Cu4InAu3Sn4 (space group P4mm), Pd substituting for Au (site 3 of 3), 1 in 6; GGA-PBE; DOS within ~0.4 eV of E_F 0.359 states/eV per atom